Computed values

Crystal & System & Theory & e²qQ/h for ⁶⁹Ga [MHz] & ∫(ρ↑ − ρ↓) dV over the atom's Voronoi cell [electrons] \\
\hline
GaN (gallium nitride) & defect pair of an Al-for-Ga substitution and a native N interstitial, charge +2, spin 1/2, about C1 symmetry, nucleus: Ga with 4 N at 1.89 to 2.06 Å, 2.84 Å from the atom with the most spin & DD-PBE0 on HSE06 geometries & 66.3 & 0.040 \\